With HSE06 hybrid DFT, we obtain for RbCuSe (P6_3/mmc, hexagonal) (on the lattice of KCuSe) a calculated min. direct gap of 1.560 eV.